Relaxed structures from a DFT study of Mg on Hf's site next to S on O's site in HfO2 (P21/c)

They can include metastable forms and reference structures, such as a clean host or a free molecule. Learned potentials proposed many of the starting structures, and made any amorphous part.

A periodic cell (Hf47MgO95S, charge +2), relaxed in HSE06:
144
Lattice="-4.2463 10.3485 -5.2284 4.2463 10.3485 5.2284 11.134 -5.1742 -5.2284" pbc="T T T"
Hf 7.73 7.532 -8.947
O 6.134 6.49 -8.008
O 6.527 3.838 -7.81
O 6.711 9.084 -7.716
O 8.505 1.82 -6.95
O 8.712 6.74 -6.964
O 3.388 6.934 -7.026
Hf -0.003 7.985 -6.752
Hf 5.105 8.033 -6.741
Mg 6.09 5.222 -6.498
Hf 7.347 0.198 -6.3
Hf 2.234 5.396 -6.34
Hf 2.208 10.581 -6.335
Hf 7.351 10.559 -6.307
O 4.074 4.436 -6.142
O 9.085 -0.85 -6.044
S 8.368 5.532 -6.043
O -1.222 9.426 -5.956
O 9.064 9.432 -6.009
O 3.925 9.516 -6.033
O 10.902 -3.859 -5.352
O 5.761 1.28 -5.353
O 5.76 11.699 -5.359
O 10.941 1.282 -5.347
O 0.653 6.512 -5.346
O 10.917 6.53 -5.318
O 0.638 11.673 -5.344
O 10.892 11.692 -5.315
O 5.66 6.613 -5.214
O 6.123 3.779 -5.064
O 1.127 9.03 -5.121
O 6.244 9.075 -5.111
O 8.248 6.139 -4.571
O 8.087 0.884 -4.427
O 2.92 5.999 -4.415
O 2.953 11.241 -4.44
O 8.079 11.215 -4.432
O -2.162 11.261 -4.426
Hf 9.779 15.274 -4.182
Hf 9.792 -0.212 -4.141
Hf 4.644 4.955 -4.061
Hf 9.786 10.122 -4.135
Hf -0.45 10.154 -4.132
Hf 4.653 10.159 -4.145
Hf 9.957 4.978 -4.008
Hf 12.044 2.327 -3.7
Hf 6.885 2.386 -3.726
Hf 1.81 7.558 -3.735
Hf 6.803 7.61 -3.677
Hf 12.064 7.573 -3.677
Hf 1.797 12.731 -3.706
Hf 6.865 12.723 -3.726
Hf 11.993 12.78 -3.653
O 8.626 3.543 -3.507
O 8.545 13.782 -3.461
O 8.604 -1.676 -3.408
O 3.468 3.454 -3.409
O 3.507 8.625 -3.419
O 8.588 8.629 -3.416
O 3.494 13.828 -3.402
O -1.652 13.784 -3.33
O -1.71 8.783 -3.23
O 5.328 1.263 -2.74
O 10.453 1.261 -2.738
O 0.191 6.45 -2.733
O 5.302 6.421 -2.666
O 10.492 6.43 -2.687
O 0.224 11.621 -2.717
O 5.296 11.588 -2.721
O 10.472 11.567 -2.708
O 5.339 16.782 -2.725
O 5.798 -1.244 -2.506
O 0.688 3.931 -2.507
O 5.793 3.913 -2.469
O 10.973 3.912 -2.504
O 0.704 9.086 -2.521
O 5.799 9.062 -2.499
O 10.918 9.07 -2.497
O 0.722 14.301 -2.484
O 5.812 14.267 -2.507
O 7.681 6.791 -1.932
O 2.527 1.676 -1.832
O 7.645 1.742 -1.837
O 12.779 1.689 -1.836
O 2.497 6.872 -1.815
O 12.785 6.903 -1.799
O 7.59 12.043 -1.818
O 2.517 12.072 -1.799
O 2.536 17.234 -1.825
Hf -0.786 7.832 -1.611
Hf 9.311 13.03 -1.555
Hf -0.876 2.796 -1.528
Hf 4.234 2.773 -1.523
Hf 9.351 2.801 -1.538
Hf 4.208 7.953 -1.499
Hf 9.336 7.974 -1.531
Hf -0.752 13.232 -1.498
Hf 4.245 13.161 -1.525
Hf 1.337 0.204 -1.08
Hf 1.376 5.341 -1.074
Hf 6.455 5.38 -1.072
Hf 11.6 5.405 -1.05
Hf 6.425 10.544 -1.07
Hf 1.35 10.578 -1.103
Hf 1.359 15.796 -1.046
O 3.052 4.254 -0.76
O 8.171 4.285 -0.803
O 13.302 4.292 -0.819
O 8.135 9.427 -0.786
O 3.02 9.458 -0.795
O 3.051 14.657 -0.779
O 4.871 6.492 -0.083
O 10.004 6.516 -0.111
O 4.864 11.669 -0.106
O 0.051 8.995 0.03
O 0.245 3.802 0.125
O 5.366 3.837 0.136
O 10.478 3.853 0.092
O 5.341 9.009 0.112
O 10.492 9.021 0.107
O 0.277 14.222 0.13
O 5.387 14.182 0.093
O 0.25 19.365 0.1
O 2.089 6.017 0.811
O 7.225 6.089 0.769
O 12.317 6.051 0.805
O 2.036 11.181 0.821
O 7.202 11.23 0.776
O 2.111 16.468 0.837
Hf 3.799 4.937 1.117
Hf 8.924 4.973 1.079
Hf 3.78 10.129 1.099
Hf 8.912 10.127 1.085
Hf 3.809 15.307 1.06
Hf 6.017 7.548 1.536
Hf 11.146 7.563 1.532
Hf 6.01 12.703 1.525
O 2.592 8.618 1.797
O 7.713 8.666 1.845
O 2.632 13.812 1.808
O 4.45 6.432 2.524
O 4.44 11.606 2.502
O 4.909 9.093 2.724
Hf 3.36 7.963 3.697

A periodic cell (Hf47MgO95S), relaxed in HSE06:
144
Lattice="-4.2463 10.3485 -5.2284 4.2463 10.3485 5.2284 11.134 -5.1742 -5.2284" pbc="T T T"
Mg 7.71 7.855 -9.031
O 6.205 6.405 -7.84
O 6.647 3.846 -7.72
S 9.044 5.972 -7.72
O 6.654 9.123 -7.735
O 8.524 1.672 -7.068
O 3.395 6.879 -7.045
Hf 5.06 2.759 -6.769
Hf 5.133 7.963 -6.776
Hf -0.028 8.014 -6.726
Hf 7.322 0.208 -6.316
Hf 7.129 5.262 -6.258
Hf 2.214 5.4 -6.318
Hf 7.339 10.545 -6.342
Hf 2.238 10.561 -6.326
O 8.995 -0.913 -6.009
O 3.922 4.283 -6.006
O 9.016 9.344 -5.992
O 3.931 9.455 -6.017
O 8.929 4.154 -5.911
O -1.221 9.533 -5.947
O 10.89 -3.872 -5.37
O 10.908 6.522 -5.408
O 0.664 11.662 -5.359
O 5.787 11.667 -5.362
O 5.752 1.321 -5.344
O 10.884 1.367 -5.348
O 0.641 6.517 -5.338
O 5.701 6.486 -5.278
O 10.898 11.683 -5.344
O 6.193 3.825 -5.079
O 1.138 9.019 -5.097
O 6.252 8.999 -5.119
O 8.154 6.215 -4.671
O 3.011 11.248 -4.464
O 8.108 11.231 -4.468
O 8.088 0.916 -4.45
O 2.933 6.034 -4.412
Hf 9.783 4.97 -4.173
Hf 9.79 -0.212 -4.147
Hf 4.619 4.948 -4.091
Hf -0.366 10.115 -4.102
Hf 4.688 10.117 -4.149
Hf 9.79 10.111 -4.142
O -2.161 11.385 -4.148
Hf 9.829 15.358 -4.112
Hf 6.9 2.364 -3.681
Hf 12.012 2.387 -3.717
Hf 1.775 7.533 -3.683
Hf 6.898 7.538 -3.711
Hf 12.034 7.548 -3.705
Hf 1.872 12.747 -3.737
Hf 6.91 12.713 -3.727
Hf 12.027 12.7 -3.701
O -1.596 8.557 -3.459
O 8.591 -1.692 -3.399
O 3.464 3.442 -3.374
O 3.484 8.645 -3.404
O 8.577 8.678 -3.366
O 8.604 13.823 -3.412
O 3.539 13.856 -3.379
O 8.549 3.572 -3.342
O -1.63 13.879 -3.317
O 10.453 6.435 -2.761
O 0.435 11.646 -2.79
O 5.333 1.259 -2.73
O 10.449 1.287 -2.747
O 0.207 6.416 -2.717
O 5.33 6.424 -2.709
O 5.343 11.601 -2.74
O 10.439 11.572 -2.731
O 5.315 16.802 -2.721
O 5.795 -1.252 -2.488
O 0.679 3.902 -2.51
O 5.778 3.911 -2.476
O 10.928 3.923 -2.506
O 0.679 9.094 -2.485
O 5.807 9.075 -2.494
O 10.919 9.071 -2.504
O 0.754 14.299 -2.49
O 5.85 14.281 -2.503
O 7.694 6.791 -1.895
O 7.668 1.693 -1.838
O 12.786 1.672 -1.843
O 2.528 6.875 -1.821
O 12.773 6.868 -1.834
O 7.641 12.012 -1.844
O 2.61 12.066 -1.808
O 2.52 17.266 -1.801
O 2.485 1.694 -1.747
Hf -0.763 13.244 -1.577
Hf -0.894 2.805 -1.505
Hf 4.215 2.785 -1.496
Hf 9.367 2.819 -1.525
Hf -0.926 7.976 -1.526
Hf 4.231 7.964 -1.523
Hf 9.356 7.966 -1.533
Hf 4.28 13.163 -1.516
Hf 1.258 0.196 -1.097
Hf 1.309 5.381 -1.083
Hf 6.457 5.377 -1.076
Hf 11.605 5.387 -1.093
Hf 6.449 10.543 -1.08
Hf 1.377 10.594 -1.11
Hf 1.372 15.766 -1.074
O 3.033 4.287 -0.776
O 13.303 4.283 -0.775
O 8.139 9.416 -0.761
O 3.051 9.46 -0.789
O 3.078 14.66 -0.793
O 8.147 4.257 -0.741
O 4.905 6.508 -0.113
O 10.031 6.497 -0.125
O 4.902 11.671 -0.108
O 0.178 3.921 0.046
O 5.356 3.844 0.125
O 10.494 3.841 0.105
O 5.358 9.016 0.132
O 10.473 9.015 0.121
O 0.212 9.058 0.109
O 0.261 14.217 0.109
O 5.381 14.184 0.124
O 0.257 19.386 0.146
O 2.074 6.081 0.777
O 7.233 6.094 0.785
O 12.344 6.068 0.797
O 2.083 11.239 0.782
O 7.212 11.238 0.796
O 2.079 16.381 0.802
Hf 3.764 4.959 1.094
Hf 8.947 4.978 1.089
Hf 3.781 10.132 1.086
Hf 8.912 10.132 1.094
Hf 3.802 15.299 1.095
Hf 6.022 7.546 1.529
Hf 11.146 7.55 1.532
Hf 6.007 12.709 1.545
O 2.596 8.653 1.831
O 2.606 13.817 1.827
O 7.705 8.683 1.871
O 4.456 6.444 2.5
O 4.442 11.595 2.493
O 4.909 9.107 2.751
Hf 3.332 7.968 3.711

A periodic cell (Hf47MgO95S, charge -2), relaxed in HSE06:
144
Lattice="-4.2463 10.3485 -5.2284 4.2463 10.3485 5.2284 11.134 -5.1742 -5.2284" pbc="T T T"
Mg 7.741 7.986 -8.68
O 6.07 6.454 -7.887
O 6.717 3.911 -7.75
O 6.581 9.217 -7.675
O 8.513 1.729 -7.021
O 3.347 6.923 -7.013
Hf 5.135 2.838 -6.776
Hf -0.016 7.981 -6.751
Hf 5.121 7.963 -6.755
O 8.398 7.141 -6.699
Hf 7.369 5.473 -6.392
Hf 7.328 0.219 -6.315
Hf 2.213 5.395 -6.311
Hf 2.231 10.564 -6.318
Hf 7.324 10.596 -6.296
O 9.096 4.355 -6.098
O 9.014 -0.886 -6.029
O 3.926 4.305 -6.021
O -1.165 9.493 -6.016
O 3.934 9.496 -6.02
O 9.086 9.59 -6.012
O 10.719 -3.988 -5.58
O 5.753 1.336 -5.346
O 10.884 1.338 -5.34
O 0.635 6.49 -5.331
O 5.753 6.511 -5.31
O 10.902 6.498 -5.327
O 0.642 11.656 -5.325
O 5.764 11.699 -5.343
O 10.9 11.655 -5.339
O 6.249 3.844 -5.136
O 1.186 8.968 -5.132
O 6.245 9.026 -5.091
O 8.057 0.875 -4.43
O 2.963 6.025 -4.42
O 8.025 5.959 -4.363
O 2.952 11.219 -4.418
O 8.075 11.242 -4.393
Hf 9.785 4.97 -4.155
Hf 9.781 -0.217 -4.141
Hf 4.701 4.954 -4.148
Hf -0.327 10.056 -4.111
Hf 4.677 10.134 -4.139
Hf 9.8 10.152 -4.136
Hf 9.898 15.395 -4.148
S -2.486 11.096 -3.979
Hf 6.892 2.382 -3.715
Hf 12.017 2.381 -3.71
Hf 1.796 7.5 -3.682
Hf 6.908 7.533 -3.716
Hf 12.015 7.543 -3.701
Hf 1.772 12.728 -3.682
Hf 12.046 12.722 -3.716
Hf 6.931 12.761 -3.693
O -1.502 8.462 -3.476
O 8.58 -1.697 -3.407
O 8.628 3.436 -3.445
O 3.501 3.457 -3.399
O 3.501 8.62 -3.415
O 8.624 8.62 -3.434
O 3.51 13.8 -3.426
O 8.634 13.855 -3.408
O -1.59 13.919 -3.31
O 5.326 1.261 -2.729
O 10.437 1.311 -2.745
O 0.222 6.387 -2.704
O 5.328 6.425 -2.72
O 10.424 6.438 -2.738
O 0.242 11.586 -2.701
O 5.349 11.613 -2.739
O 10.464 11.617 -2.73
O 5.311 16.778 -2.73
O 5.79 -1.243 -2.505
O 0.687 3.889 -2.498
O 5.809 3.917 -2.501
O 10.922 3.942 -2.509
O 0.726 9.071 -2.492
O 5.805 9.095 -2.495
O 10.922 9.101 -2.503
O 0.757 14.269 -2.493
O 5.812 14.281 -2.498
O 2.515 1.694 -1.799
O 7.637 1.728 -1.814
O 12.744 1.728 -1.818
O 2.531 6.859 -1.806
O 7.628 6.908 -1.798
O 12.723 6.902 -1.828
O 2.547 12.053 -1.809
O 7.652 12.085 -1.806
O 2.512 17.24 -1.804
Hf -0.898 2.788 -1.505
Hf 4.224 2.79 -1.516
Hf 9.364 2.809 -1.543
Hf -0.895 7.963 -1.53
Hf 4.237 7.97 -1.527
Hf 9.361 7.97 -1.534
Hf 4.248 13.149 -1.534
Hf -0.951 13.183 -1.503
Hf 1.292 0.198 -1.135
Hf 1.313 5.346 -1.054
Hf 6.456 5.392 -1.09
Hf 11.603 5.386 -1.074
Hf 1.333 10.575 -1.076
Hf 6.472 10.572 -1.104
Hf 1.335 15.724 -1.085
O 3.048 4.282 -0.779
O 8.178 4.315 -0.817
O 13.258 4.255 -0.787
O 3.054 9.469 -0.806
O 8.185 9.483 -0.813
O 3.069 14.646 -0.803
O 4.904 6.518 -0.115
O 10.005 6.507 -0.114
O 4.904 11.677 -0.144
O 5.369 3.831 0.109
O 0.178 3.859 0.111
O 10.481 3.85 0.113
O 0.243 9.017 0.106
O 5.374 9.019 0.111
O 10.48 9.014 0.112
O 0.228 14.184 0.116
O 5.373 14.183 0.117
O 0.217 19.281 0.059
O 7.197 6.039 0.807
O 2.075 6.065 0.798
O 12.327 6.054 0.807
O 2.086 11.23 0.794
O 7.205 11.217 0.797
O 2.058 16.344 0.82
Hf 3.794 4.949 1.109
Hf 8.921 4.964 1.081
Hf 3.797 10.129 1.071
Hf 8.923 10.136 1.085
Hf 3.791 15.287 1.098
Hf 6.015 7.542 1.528
Hf 11.149 7.543 1.53
Hf 6.028 12.72 1.52
O 2.604 8.649 1.814
O 7.731 8.635 1.812
O 2.61 13.795 1.81
O 4.473 11.604 2.426
O 4.447 6.43 2.505
O 4.915 9.079 2.709
Hf 3.331 7.969 3.71

A periodic cell (Hf47MgO95S, charge +2), relaxed in DD-r2SCAN (22% exact exchange):
144
Lattice="-4.2408 10.328 -5.2028 4.2408 10.328 5.2028 11.0645 -5.164 -5.2028" pbc="T T T"
Hf 7.668 7.521 -8.905
O 6.075 6.478 -7.966
O 6.476 3.838 -7.777
O 6.662 9.07 -7.684
O 3.334 6.943 -6.976
O 8.427 1.842 -6.898
O 8.635 6.744 -6.921
Hf -0.02 7.968 -6.722
Hf 5.061 8.015 -6.71
Mg 6.037 5.211 -6.471
Hf 7.293 0.199 -6.272
Hf 2.203 5.385 -6.311
Hf 7.295 10.538 -6.279
Hf 2.179 10.559 -6.307
O 4.045 4.446 -6.132
O 9.04 -0.822 -6.037
S 8.307 5.52 -6.023
O 9.013 9.432 -5.997
O 3.904 9.52 -6.024
O -1.22 9.429 -5.949
O 10.827 -3.848 -5.324
O 5.712 1.283 -5.324
O 10.864 1.288 -5.317
O 0.628 6.503 -5.317
O 10.841 6.523 -5.29
O 0.615 11.655 -5.316
O 5.71 11.678 -5.329
O 10.816 11.672 -5.287
O 5.614 6.599 -5.192
O 1.114 9.012 -5.102
O 6.204 9.053 -5.092
O 6.081 3.774 -5.049
O 8.183 6.11 -4.546
O 8.022 0.866 -4.39
O 2.88 5.972 -4.379
O -2.174 11.226 -4.394
O 2.911 11.199 -4.401
O 8.011 11.173 -4.392
Hf 9.721 15.25 -4.163
Hf 9.735 -0.206 -4.122
Hf -0.456 10.14 -4.117
Hf 4.621 10.142 -4.126
Hf 9.728 10.108 -4.116
Hf 4.611 4.951 -4.043
Hf 9.899 4.974 -3.99
Hf 11.973 2.329 -3.685
Hf 6.84 2.387 -3.712
Hf 1.788 7.548 -3.718
Hf 6.763 7.596 -3.666
Hf 11.993 7.564 -3.662
Hf 1.776 12.71 -3.691
Hf 6.819 12.703 -3.709
Hf 11.921 12.761 -3.638
O 8.584 3.525 -3.504
O 8.509 13.735 -3.467
O 8.567 -1.691 -3.413
O 3.455 3.43 -3.413
O 3.493 8.591 -3.422
O 8.552 8.592 -3.42
O 3.481 13.783 -3.404
O -1.643 13.746 -3.33
O -1.702 8.753 -3.234
O 5.289 1.262 -2.725
O 10.388 1.259 -2.722
O 0.175 6.438 -2.716
O 5.264 6.409 -2.653
O 10.427 6.418 -2.671
O 10.407 11.546 -2.692
O 0.207 11.598 -2.702
O 5.255 11.565 -2.705
O 5.298 16.749 -2.709
O 5.769 -1.237 -2.501
O 0.684 3.928 -2.502
O 5.764 3.91 -2.465
O 10.918 3.908 -2.497
O 5.77 9.048 -2.493
O 0.696 9.073 -2.513
O 10.865 9.058 -2.492
O 5.781 14.243 -2.502
O 0.718 14.276 -2.48
O 7.629 6.794 -1.911
O 2.496 1.696 -1.81
O 12.697 1.709 -1.811
O 7.589 1.759 -1.814
O 2.466 6.881 -1.791
O 12.702 6.915 -1.773
O 7.531 12.047 -1.79
O 2.482 12.072 -1.772
O 2.504 17.222 -1.801
Hf -0.793 7.822 -1.599
Hf -0.875 2.79 -1.522
Hf 4.211 2.768 -1.519
Hf 9.303 2.794 -1.531
Hf 4.185 7.938 -1.494
Hf 9.289 7.958 -1.525
Hf 9.262 13.006 -1.547
Hf 4.22 13.134 -1.518
Hf -0.75 13.205 -1.495
Hf 1.326 0.204 -1.079
Hf 1.361 5.332 -1.073
Hf 6.419 5.368 -1.068
Hf 6.389 10.524 -1.069
Hf 1.338 10.556 -1.1
Hf 11.539 5.394 -1.047
Hf 1.348 15.763 -1.044
O 3.049 4.27 -0.778
O 8.142 4.296 -0.816
O 13.251 4.308 -0.837
O 8.107 9.431 -0.804
O 3.02 9.465 -0.812
O 3.048 14.651 -0.794
O 4.841 6.484 -0.082
O 9.949 6.508 -0.108
O 4.832 11.651 -0.103
O 0.063 8.984 0.027
O 0.25 3.797 0.116
O 5.345 3.829 0.128
O 10.433 3.846 0.085
O 5.322 8.991 0.105
O 10.448 9.005 0.099
O 0.283 14.195 0.123
O 5.367 14.156 0.086
O 0.255 19.327 0.093
O 2.066 5.989 0.822
O 12.244 6.02 0.818
O 7.178 6.059 0.78
O 2.01 11.137 0.836
O 7.153 11.189 0.788
O 2.09 16.42 0.849
Hf 3.784 4.934 1.108
Hf 8.885 4.968 1.073
Hf 3.766 10.115 1.092
Hf 8.874 10.113 1.077
Hf 3.796 15.283 1.055
Hf 5.99 7.539 1.525
Hf 11.094 7.553 1.522
Hf 5.983 12.684 1.513
O 2.601 8.581 1.767
O 7.696 8.63 1.814
O 2.641 13.765 1.777
O 4.43 6.418 2.514
O 4.419 11.583 2.492
O 4.899 9.08 2.704
Hf 3.356 7.946 3.677

A periodic cell (Hf47MgO95S), relaxed in DD-r2SCAN (22% exact exchange):
144
Lattice="-4.2408 10.328 -5.2028 4.2408 10.328 5.2028 11.0645 -5.164 -5.2028" pbc="T T T"
Mg 7.643 7.838 -9
O 6.143 6.391 -7.806
O 6.595 3.841 -7.689
S 8.966 5.961 -7.698
O 6.606 9.106 -7.707
O 8.451 1.685 -7.029
O 3.345 6.887 -6.998
Hf 5.017 2.752 -6.739
Hf 5.09 7.948 -6.748
Hf -0.046 7.996 -6.698
Hf 7.266 0.207 -6.292
Hf 2.183 5.389 -6.292
Hf 2.208 10.539 -6.301
Hf 7.282 10.522 -6.317
Hf 7.073 5.251 -6.231
O 8.946 -0.89 -6.002
O 3.898 4.296 -5.997
O 8.961 9.336 -5.98
O 3.908 9.456 -6.009
O 8.871 4.151 -5.89
O -1.222 9.529 -5.937
O 10.831 6.51 -5.386
O 10.814 -3.857 -5.339
O 5.702 1.321 -5.318
O 10.809 1.367 -5.323
O 0.615 6.509 -5.311
O 5.652 6.477 -5.253
O 0.641 11.643 -5.335
O 5.736 11.647 -5.335
O 10.821 11.663 -5.318
O 6.149 3.816 -5.06
O 1.124 9.002 -5.082
O 6.212 8.981 -5.103
O 8.095 6.198 -4.647
O 8.025 0.902 -4.419
O 2.89 6.005 -4.377
O 2.969 11.208 -4.429
O 8.043 11.195 -4.437
Hf 9.725 4.964 -4.158
Hf 9.733 -0.207 -4.131
Hf 4.584 4.943 -4.073
Hf -0.372 10.101 -4.092
Hf 4.655 10.103 -4.133
Hf 9.732 10.095 -4.127
O -2.171 11.359 -4.147
Hf 9.766 15.331 -4.096
Hf 6.853 2.365 -3.667
Hf 11.942 2.386 -3.705
Hf 1.753 7.525 -3.67
Hf 6.851 7.529 -3.697
Hf 11.963 7.538 -3.694
Hf 1.851 12.728 -3.725
Hf 6.863 12.692 -3.714
Hf 11.955 12.68 -3.688
O -1.591 8.534 -3.461
O 8.551 -1.703 -3.404
O 3.45 3.418 -3.379
O 3.47 8.61 -3.409
O 8.535 8.65 -3.365
O 3.528 13.809 -3.383
O 8.562 13.78 -3.416
O 8.503 3.558 -3.337
O -1.625 13.837 -3.323
O 0.423 11.625 -2.78
O 5.293 1.257 -2.717
O 10.383 1.284 -2.734
O 0.191 6.405 -2.705
O 5.29 6.412 -2.696
O 10.388 6.424 -2.748
O 5.301 11.578 -2.726
O 10.372 11.55 -2.718
O 5.274 16.77 -2.707
O 5.765 -1.245 -2.486
O 0.674 3.9 -2.508
O 5.747 3.908 -2.471
O 10.874 3.919 -2.505
O 0.672 9.081 -2.483
O 5.776 9.061 -2.49
O 10.866 9.058 -2.502
O 0.748 14.273 -2.49
O 5.821 14.257 -2.5
O 7.641 6.793 -1.877
O 7.612 1.709 -1.816
O 12.708 1.685 -1.825
O 2.495 6.885 -1.8
O 12.692 6.876 -1.814
O 7.584 12.008 -1.824
O 2.576 12.066 -1.783
O 2.487 17.253 -1.779
O 2.457 1.709 -1.732
Hf -0.762 13.212 -1.58
Hf -0.893 2.799 -1.502
Hf 4.192 2.778 -1.494
Hf 9.318 2.814 -1.521
Hf 4.207 7.947 -1.519
Hf -0.925 7.959 -1.523
Hf 9.308 7.95 -1.53
Hf 4.257 13.137 -1.512
Hf 1.249 0.2 -1.092
Hf 1.298 5.37 -1.084
Hf 6.42 5.365 -1.074
Hf 11.543 5.376 -1.094
Hf 6.412 10.521 -1.079
Hf 1.366 10.572 -1.11
Hf 1.36 15.732 -1.075
O 3.03 4.3 -0.797
O 8.116 4.267 -0.753
O 13.247 4.294 -0.793
O 8.108 9.415 -0.775
O 3.049 9.464 -0.807
O 3.076 14.655 -0.813
O 4.873 6.499 -0.112
O 9.974 6.489 -0.125
O 4.87 11.652 -0.107
O 0.183 3.914 0.037
O 5.335 3.837 0.116
O 10.45 3.835 0.094
O 0.218 9.041 0.097
O 5.337 8.998 0.123
O 10.429 8.998 0.111
O 0.265 14.186 0.096
O 5.361 14.157 0.113
O 0.261 19.349 0.138
O 12.27 6.039 0.804
O 2.054 6.054 0.782
O 7.186 6.066 0.796
O 2.06 11.198 0.791
O 7.166 11.2 0.802
O 2.057 16.333 0.808
Hf 3.75 4.954 1.083
Hf 8.907 4.974 1.081
Hf 3.768 10.117 1.078
Hf 8.873 10.117 1.085
Hf 3.788 15.276 1.084
Hf 5.992 7.537 1.519
Hf 11.093 7.541 1.52
Hf 5.979 12.689 1.531
O 2.602 8.619 1.8
O 7.684 8.65 1.843
O 2.612 13.773 1.795
O 4.434 6.43 2.488
O 4.421 11.573 2.483
O 4.899 9.093 2.73
Hf 3.328 7.952 3.689

A periodic cell (Hf47MgO95S, charge -2), relaxed in DD-r2SCAN (22% exact exchange):
144
Lattice="-4.2408 10.328 -5.2028 4.2408 10.328 5.2028 11.0645 -5.164 -5.2028" pbc="T T T"
Mg 7.674 7.97 -8.647
O 6.009 6.438 -7.846
O 6.659 3.902 -7.715
O 6.53 9.199 -7.642
O 8.435 1.747 -6.968
O 3.296 6.929 -6.961
Hf 5.088 2.828 -6.741
Hf 5.077 7.946 -6.72
Hf -0.038 7.962 -6.714
O 8.314 7.148 -6.634
Hf 7.311 5.457 -6.362
Hf 7.271 0.216 -6.284
Hf 2.181 5.382 -6.28
Hf 2.199 10.541 -6.288
Hf 7.267 10.57 -6.265
O 9.044 4.363 -6.081
O 8.966 -0.862 -6.017
O 3.9 4.315 -6.007
O -1.17 9.491 -5.997
O 3.908 9.497 -6.006
O 9.038 9.593 -6
O 10.646 -3.973 -5.538
O 5.701 1.337 -5.314
O 10.807 1.337 -5.307
O 0.608 6.48 -5.298
O 5.701 6.5 -5.28
O 10.824 6.487 -5.295
O 0.616 11.635 -5.293
O 10.824 11.637 -5.305
O 5.711 11.677 -5.31
O 6.209 3.837 -5.116
O 1.168 8.949 -5.11
O 6.202 9.007 -5.07
O 7.988 0.854 -4.389
O 2.92 5.994 -4.38
O 2.907 11.176 -4.376
O 8.005 11.197 -4.352
O 7.957 5.926 -4.323
Hf 9.721 -0.213 -4.118
Hf 4.666 4.949 -4.127
Hf 9.723 4.963 -4.132
Hf -0.335 10.041 -4.089
Hf 4.641 10.117 -4.116
Hf 9.739 10.135 -4.114
Hf 9.829 15.364 -4.124
S -2.492 11.062 -3.934
Hf 6.845 2.382 -3.697
Hf 11.944 2.379 -3.69
Hf 1.772 7.488 -3.664
Hf 6.863 7.52 -3.702
Hf 11.942 7.532 -3.682
Hf 1.749 12.707 -3.662
Hf 6.88 12.736 -3.675
Hf 11.973 12.702 -3.697
O -1.494 8.43 -3.473
O 8.537 -1.711 -3.406
O 3.485 3.432 -3.398
O 8.588 3.409 -3.444
O 3.484 8.584 -3.414
O 8.586 8.582 -3.436
O 3.493 13.754 -3.424
O 8.589 13.807 -3.408
O -1.587 13.868 -3.307
O 5.285 1.256 -2.71
O 10.37 1.306 -2.724
O 0.205 6.373 -2.683
O 5.287 6.411 -2.702
O 10.359 6.422 -2.717
O 0.227 11.563 -2.68
O 5.304 11.588 -2.718
O 10.397 11.592 -2.71
O 5.268 16.744 -2.709
O 5.757 -1.239 -2.496
O 0.681 3.885 -2.489
O 5.777 3.912 -2.493
O 10.865 3.936 -2.5
O 0.719 9.056 -2.483
O 5.774 9.078 -2.488
O 10.865 9.085 -2.494
O 0.745 14.245 -2.484
O 5.78 14.255 -2.49
O 2.484 1.707 -1.775
O 7.578 1.745 -1.786
O 12.659 1.745 -1.789
O 2.498 6.864 -1.779
O 7.57 6.914 -1.772
O 12.641 6.908 -1.8
O 2.514 12.05 -1.779
O 7.591 12.079 -1.78
O 2.477 17.225 -1.775
Hf -0.898 2.78 -1.496
Hf 4.199 2.781 -1.507
Hf 9.312 2.8 -1.532
Hf -0.895 7.944 -1.52
Hf 4.212 7.951 -1.518
Hf 9.31 7.951 -1.524
Hf 4.222 13.121 -1.523
Hf -0.958 13.151 -1.494
Hf 1.279 0.197 -1.123
Hf 6.417 5.379 -1.084
Hf 11.538 5.373 -1.069
Hf 6.432 10.547 -1.097
Hf 1.32 10.552 -1.068
Hf 1.32 15.689 -1.077
Hf 1.3 5.333 -1.047
O 3.041 4.29 -0.789
O 8.147 4.327 -0.829
O 13.2 4.265 -0.801
O 3.049 9.47 -0.817
O 8.154 9.484 -0.825
O 3.062 14.639 -0.814
O 4.87 6.506 -0.108
O 9.946 6.497 -0.106
O 4.871 11.656 -0.135
O 0.181 3.849 0.109
O 5.347 3.822 0.106
O 10.432 3.841 0.109
O 0.245 8.997 0.102
O 5.353 8.999 0.107
O 10.433 8.996 0.108
O 0.23 14.153 0.111
O 5.35 14.154 0.112
O 0.218 19.244 0.056
O 2.052 6.034 0.813
O 7.148 6.01 0.821
O 12.251 6.023 0.821
O 2.061 11.188 0.81
O 7.157 11.177 0.81
O 2.034 16.293 0.837
Hf 3.776 4.94 1.107
Hf 8.879 4.958 1.078
Hf 3.781 10.113 1.068
Hf 8.881 10.12 1.081
Hf 3.775 15.261 1.095
Hf 5.985 7.531 1.522
Hf 11.094 7.532 1.524
Hf 6 12.698 1.514
O 2.609 8.611 1.788
O 7.708 8.6 1.79
O 2.615 13.747 1.784
O 4.449 11.581 2.424
O 4.423 6.416 2.5
O 4.903 9.066 2.694
Hf 3.326 7.95 3.693
